Calculated properties

At the vdW-DF-cx level, V_Si× (site 2 of 3) in Sn2CSi5 (space group Cmm2, #35) (32-atom cell, from the pure elements) (remark: doubtful: it includes the strain energy of another functional's geometry) shows a formation energy of 0.6 eV.
At the SCAN level, V_Zn× (site 3 of 3) in HgZn3Se2Te2 (space group Pmm2, #25) (32-atom cell, from the pure elements) (remark: doubtful: it includes the strain energy of another functional's geometry) shows a formation energy of 2.5 eV.
At the PET-OMAD-S (machine-learned potential) level, a neutral Te-on-Nb antisite in NbWTe4 (space group P-6m2) (24-atom cell, from the pure elements) (remark: doubtful: it includes the strain energy of another functional's geometry) shows a formation energy of 2.7 eV.
According to PBE, V_Nb× in delta′-NbN (36-atom cell, N-rich) (remark: doubtful: it includes the strain energy of another functional's geometry) has a formation energy of -0.9 eV.
At the PBEsol level, C_i× in orthorhombic PtSi (32-atom cell, Si-rich) shows a formation energy of 4.0 eV.
At the PBE+D3(BJ) level, V_Li× in LiSbTe2 (space group R-3m, #166) (under -1% of biaxial strain in the (0001) plane (on the ordered crystal's own axes), 28-atom cell, from the pure elements) shows a formation energy of 1.8 eV.
At the PBEsol level, Mo_Se× (next to 3 W) in WMoSe4 (space group P-6m2, #187) (24-atom cell, from the pure elements) (remark: doubtful: it includes the strain energy of another functional's geometry) shows a formation energy of 5.2 eV.
According to PET-MAD-S 1.6 (machine-learned potential), V_Mo× (site 3 of 3) in TaMo7N8 (space group P3m1, #156) (32-atom cell, from the pure elements) has a formation energy of 0.5 eV.